Compound	Symmetry	Functional	Result
C₈H₅NO₆	C2/c	r²SCAN+SOC	SOC-induced valence-band spin splitting 0.00 meV; coefficient α of the SOC-induced valence-band spin splitting 0.00 eV Å; spin-splitting energy ΔE (CB) 0.00 meV; coefficient α of the linear-in-k spin splitting in the conduction band 0.00 eV Å
Sr₃Rh₂Sb₄	C2/m	r²SCAN+rVV10	number of electrons in occupied 4d states per Rh atom 8.6; EF-referenced center of mass of the occupied Rh 4d partial DOS -2.57 eV; number of electrons in occupied 5s states per Sb atom 1.7; EF-referenced center of mass of the occupied Sb 5s partial DOS -9.72 eV; number of electrons in occupied 5p states per Sb atom 3.9; EF-referenced center of mass of the occupied Sb 5p partial DOS -3.02 eV
CsPdRhF₆	Imma	DFT (r2SCAN)	mh* (∥ b) 4.9 m_e; hole mass parallel to the c-axis 19 m_e; hole effective mass along a 38 m_e
AgCuV₂O₆	C2/c	DFT (r2SCAN)	dNN(V–O) 1.68 Å; dNN(Cu–O) 1.90 Å; dNN(Ag–O) 2.37 Å